Calculated properties

low-density a-InGaZnO4 (ρ = 4.75 g/cm³), Ga atom (bonded to 5 O; 3.44 Å from the defect) at an O vacancy (charge +2; the missing O was bonded to 1 In, 1 Ga and 2 Zn; nearest metals Zn at 2.0 Å, Ga at 2.1 Å, Zn at 2.1 Å, In at 2.9 Å and Zn at 3.1 Å) | LAK on r2SCAN geometries (remark: such values missed their lab check; a learned potential made the glass) | ⁷¹Ga C_Q: 18.0 MHz